First-principles data

bilayer of α-In2Se3-type In2S3 (fourfold side down) on α-In2Se3-type In2S3 (fourfold side up) in AcBbA AbBcA stacking, under a normal load of 2 GPa, stacking sequence read from the bottom, uppercase = anion by r2SCAN+rVV10 (remark: not checked against measurements; a layer's own planes slip at some shifts, so it may keep its form only by symmetry) -> energy (enthalpy) relative to AcBbA BcCaB stacking 207.07 meV per unit cell, vertical distance between the nearest atomic planes of adjacent layers 3.458 Å